1. Y₂NbC₂ (space group C2/c): r2SCAN (remark: metallic, and in good metals electrons carry most of the heat) ratio of bulk modulus to shear modulus 1.40, v_l 6.42 km s⁻¹, shear wave velocity 3.89 km s⁻¹, v_m 4.30 km s⁻¹, T_Debye 493 K, minimum lattice contribution to the thermal conductivity 1.2 W/(m·K)
2. V4CP2 (space group P-62m): r2SCAN (remark: metallic, and in good metals electrons carry most of the heat) ratio of bulk modulus to shear modulus 1.69, v_l 8.39 km s⁻¹, shear wave velocity 4.83 km s⁻¹, v_m 5.36 km s⁻¹, T_Debye 703 K, minimum lattice contribution to the thermal conductivity 1.9 W/(m·K)
3. LaYGa (space group Pnma): r2SCAN (remark: metallic, and in good metals electrons carry most of the heat) ratio of bulk modulus to shear modulus 2.27, v_l 3.77 km s⁻¹, shear wave velocity 1.99 km s⁻¹, v_m 2.22 km s⁻¹, T_Debye 215 K, minimum lattice contribution to the thermal conductivity 0.46 W/(m·K)
4. HfNb₃Mn₈ (space group Cm): r2SCAN (remark: metallic, and in good metals electrons carry most of the heat) ratio of bulk modulus to shear modulus 1.03, v_l 5.34 km s⁻¹, shear wave velocity 3.48 km s⁻¹, v_m 3.81 km s⁻¹, T_Debye 461 K, minimum lattice contribution to the thermal conductivity 1.1 W/(m·K)
5. Pd₇Cu₃ (space group C2/m): r2SCAN (remark: metallic, and in good metals electrons carry most of the heat) ratio of bulk modulus to shear modulus 3.39, v_l 4.73 km s⁻¹, shear wave velocity 2.18 km s⁻¹, v_m 2.45 km s⁻¹, T_Debye 303 K, minimum lattice contribution to the thermal conductivity 0.87 W/(m·K)
6. C₂H₂O₄ (space group Pbca): r²SCAN+rVV10 ratio of bulk modulus to shear modulus 1.31, v_l 4.80 km s⁻¹, shear wave velocity 2.95 km s⁻¹, v_m 3.26 km s⁻¹, T_Debye 466 K, minimum lattice contribution to the thermal conductivity 1.4 W/(m·K)
7. La₆AsP₂S₃ (space group C2/m): r²SCAN+rVV10 (remark: metallic, and in good metals electrons carry most of the heat) ratio of bulk modulus to shear modulus 1.74, v_l 5.09 km s⁻¹, shear wave velocity 2.91 km s⁻¹, v_m 3.23 km s⁻¹, T_Debye 322 K, minimum lattice contribution to the thermal conductivity 0.68 W/(m·K)
8. YNiRuGe₂ (space group I4̄m2): r2SCAN (remark: metallic, and in good metals electrons carry most of the heat) ratio of bulk modulus to shear modulus 1.95, v_l 5.48 km s⁻¹, shear wave velocity 3.03 km s⁻¹, v_m 3.37 km s⁻¹, T_Debye 393 K, minimum lattice contribution to the thermal conductivity 0.98 W/(m·K)